Simulation summary

beta-brass (CuZn) in Pm-3m by r²SCAN+rVV10 -> K0 142 GPa [experiment: bulk modulus = 116.2 GPa (298 K, adiabatic)]
ZnRuO4 in P2/c, interstitial P by DFT-r2SCAN -> lattice volume expansion due to a single phosphorus interstitial 10.0 Å3, net cell magnetic moment change ΔM for one added P atom 2.83 μB
CSiTi₂ in P6₃/mmc, #194 by DFT-PBEsol -> density ρ 4.48 g/cm^3, DOS at the Fermi level 0.38 per eV per atom
Gd₂In₃Sn₃ in Pmmm, #47 by r²SCAN+rVV10 -> atomic volume 25.0 Å³/atom
Ca2Ag3Zn in Cm by DFT-r2SCAN -> atomic volume 22.4 Å³/atom
IrPt2 in P-3m1, interstitial S by DFT-r2SCAN -> binding energy (BE) of one additional S atom -2.12 eV, lattice volume expansion due to a single sulfur interstitial 22.1 Å3, net cell magnetic moment change ΔM for one added S atom 0.00 μB
Ca₂FeNb₃Nd₂O₁₄ in P2/c, #13 by r²SCAN+U -> elastic shear modulus 94 GPa, Young's modulus E 238 GPa
C₂₇PdSi₂₆ in F4̄3m, #216 by DFT-r2SCAN -> K0 224 GPa
HfNi₂Si in Pnma, #62 by DFT-PBEsol -> K0 196 GPa
Cd₃STe₂ in P3m1, #156 by an optimally tuned hybrid (PBE-based) -> optimally tuned αSR 35.2 %, second central moment of the Wannier function used in the tuning procedure 3.51 Å²
RuV₂ in I4/mmm, #139, (102) surface plane by DFT-r2SCAN -> specific surface energy 3.15 J m-2
La₂O₂Se in P3̄m1, #164 by r²SCAN+D4 -> density ρ 6.25 g/cm^3, energy relative to the most stable decomposition products -115 meV atom⁻¹
Fe₇Mn₂ in P3̄m1, #164 by DFT-r2SCAN -> highest magnetic moment on any atom 3.49 μB, magnetisation μ0M 2.70 T, energetic preference for ferromagnetism over the lowest-lying alternative ordering 54.1 meV per magnetic atom
F₄HgNa₂ in I4₁/amd, #141 by r²SCAN+rVV10 -> K0 65 GPa
BO₃Y in Cmcm, #63, O self-interstitial (Oᵢ) by DFT-r2SCAN -> binding energy (BE) of one additional O atom -1.17 eV, lattice volume expansion due to a single oxygen interstitial 7.7 Å3, net cell magnetic moment change ΔM for one added O atom 0.00 μB
Co₁₂P₇Sc₂ in P6̄, #174 by DFT-r2SCAN -> net magnetic moment μ 0.29 μB per atom
As₃InSr₃ in Cmce, #64 by DFT-r2SCAN -> ΔEf -1.17 eV atom⁻¹
Bi3SbTe6 in P21/m by DFT-HSE06 -> net magnetic moment μ 0.00 μB per atom
LiMg₃O₅V in Cm, #8 by r²SCAN+U+rVV10 -> ΔEf -2.81 eV atom⁻¹
ScTe₅ in Cmcm, #63 by r²SCAN+rVV10 -> ΔEf -0.54 eV atom⁻¹
Bi₆MoO₁₂ in R3̄, #148, Mg interstitial (Mgᵢ) by the study of a defect (r²SCAN, against HSE06's band edges, with one trapped carrier's self-interaction removed) -> E_form (mid-gap Fermi level, growth conditions favoring the defect) 0.03 eV, interstitial formation energy at mid-gap (elemental reference) -3.77 eV
GaO₄V in Cmcm, #63, (010) surface plane by r²SCAN+U+rVV10 -> specific surface energy 0.80 J m-2
PaSc₃ in P6̄m2, #187 by DFT-r2SCAN -> highest magnetic moment on any atom 0.46 μB, magnetisation μ0M 0.14 T, magnitude of the spin polarisation P at the Fermi energy 7 %, energetic preference for ferromagnetism over the lowest-lying alternative ordering 4 meV per magnetic atom
hexagonal B₂Nb by DFT (LDA) -> density ρ 7.09 g/cm^3, energy relative to the most stable decomposition products -25 meV atom⁻¹, DOS at the Fermi level 0.33 per eV per atom [experiment: density = 6.97 g/cm³ (hexagonal)]